Crystal; Space group; Method; Remark; net spin moment [μ_B/atom]
CoGeTe; Pc; r²SCAN; -; 0.00
LuIn3; Pm-3m; r²SCAN; -; 0.00
Co1 Zn1; P4/mmm; r²SCAN; -; 0.69
Bi1 O7 Y3; Pnma; r²SCAN; -; 0.00
Ag1 Np1 O4; Cmmm; r²SCAN; -; 0.00
C1 Dy2 F2; R-3m; r2SCAN+rVV10; 4f moments left out; 0.00
Li3Sc2Sn3; P63/mcm; r²SCAN; -; 0.00
C2 Y2 Zr1; P-3m1; r²SCAN; the magnetic order is undecided; 0.08
LuTe3; P21/c; r2SCAN+rVV10; -; 0.00
Ga2 Ir1 Mn1; I4/mmm; r²SCAN; -; 0.00
Ca1 K3 Mn4 O16 Sr1 Y3; P-1; r²SCAN; the magnetic order is undecided; 0.43
Ag1 C2 O6 Sc1; P63/m; r²SCAN; -; 0.00
Sc2Mg2Zr2Nb4CuAl9; R-3m; GGA-PBEsol; -; 0.00
N3 O3 Rb2 Zr4; P3m1; r²SCAN; -; 0.00
Cs2 O25 S8; P-1; r2SCAN+rVV10; -; 0.00
In1 Li1 Te4 Zn2; Pmn21; HSE06; -; 0.00
Os2 Ta1 Ti1; Fm-3m; r²SCAN; -; 0.00
Hf1 Po2; P-3m1; r2SCAN+rVV10; -; 0.00
HgWO4 (mercury tungstate); P21/c; r2SCAN+rVV10; -; 0.00
Ca2 Pt1 Sb1 Sr2 Te3; P63/mmc; r²SCAN; -; 0.00
SrIr2BeB; I4mm; r²SCAN; -; 0.00
Hf1 O4 Sn1; P2/c; HSE06; -; 0.00
Ag1 As1 Cs1 Pa1 Se2; Cmcm; r²SCAN; -; 0.00
Ca18 Hf1 O42 Sn11; P1; r²SCAN; -; 0.00